Calculations on the (001) face of HfMoGe in Pnma, No. 62 (8.3 Å thin film) with DFT-PBEsol yield a specific surface energy of 2.38 J m-2.
With rev-vdW-DF2, we obtain for Ba substituting for Ca in CaTl2O4 in Cmcm (1 in 6) (remark: doubtful: it includes the strain energy of another functional's geometry) a substitution energy E_sub of 0.92 eV.
Calculations on Fe₃Co₅Ni₂ in Cm, No. 8 with DFT-r2SCAN yield a N(E) within ~0.4 eV of EF of 0.840 states/eV per atom, a spin polarisation near the Fermi level of -69.84 % and a largest local magnetic moment (spin contribution) of 2.746 μ_B.
With DFT-r2SCAN, we obtain for a La dopant on a Sr site (La(Sr)) in Sr₂RuTlO₆ in C2/m, No. 12 (1 out of 6) (remark: not the ground state) a lattice constant a of 9.901 Å, a b-axis lattice constant of 5.758 Å, a cell parameter along the c axis of 5.863 Å, a doped-site bond distance d_avg, averaged over the 5 nearest neighbours of 2.429 Å and a per-atom volume change ΔV/V0 of 0.811 %.
With SCAN+rVV10, we obtain for Ag3In in P63/mmc (remark: doubtful: it includes the strain energy of another functional's geometry) a formation energy from the elements of -0.06 eV/atom.
With r2SCAN+D3(BJ), we obtain for Cu2Sb2S5 in C2/m a theoretical energy band gap of 0.00 eV.
Calculations on a neutral vacancy on the Ni sublattice (V(Ni)) (next to 8 Fe and 4 Ni) in Mn₂Fe₅Ni₃ in P2/m, No. 10 (40-atom simulation cell, with respect to the elemental phases) with DFT-PBEsol (remark: doubtful) yield a defect formation energy of 2.26 eV.
With vdW-DF2, we obtain for Tl₄InBr₅ in I4/m, No. 87 an electron effective mass m* of 0.33 m₀.
With vdW-DF2, we obtain for a C dopant on a N site (C(N)) (site 3 of 5) in YSc₇N₈ in P4/mmm, No. 123 (12.5% C doping) (remark: doubtful) a net spin magnetic moment per cell of 0.138 μ_B and a largest local magnetic moment (spin contribution) of 0.038 μ_B.
Calculations on a neutral S vacancy (site 1 of 5) in Mg2Zn4S5Se in Cm (36-atom cell) with DD-RSH-CAM (remark: doubtful: the step to a band edge, which was taken from another method's bands, may not hold here) yield a theoretical widest DOS gap near the Fermi level EF of 3.886 eV and a theoretical gap between the highest occupied and lowest unoccupied levels of 3.886 eV.
With DFT-HSE06, we obtain for a neutral vacancy on the Tl sublattice (V(Tl)) (4-fold site) in Tl₂SnO₃ in Pnma, No. 62 (48-atom simulation cell, with respect to the elemental phases) (remark: doubtful: it includes the strain energy of another functional's geometry) a defect formation energy of 1.46 eV.
Calculations on a neutral Sc vacancy (3-fold site) in Sc5Ir3 in P63/mcm (32-atom cell) with DFT-r2SCAN yield an average outward relaxation of the first-neighbor shell around the defect of 0.161 Å and a maximum change in position of a host atom of 0.247 Å.
With DFT-r2SCAN, we obtain for the (001) surface of Y5Fe2 in C2/c (10.3 Å film) a N(E) within ~0.2 eV of EF of 0.954 states/eV per atom.
With HSE06+D3(BJ), we obtain for In₄PbGe₃Te₄ in Pm, No. 6 (remark: doubtful: it includes the strain energy of another functional's geometry) an enthalpy of mixing ΔH_mix from the R-3m end members InGeTe and InPbTe of -2.915 meV per atom.
With WC, we obtain for TiCoNiZn in F-43m, No. 216 a N(E) within ~0.4 eV of EF of 0.759 states/eV per atom.
With PET-OMat-S (machine-learned potential), we obtain for an I dopant on a Se site (I(Se)) (site 2 of 2) in Ag₂CdSnSSe₃ in Cm, No. 8 (1 out of 12) a substitution energy E_sub of 0.28 eV.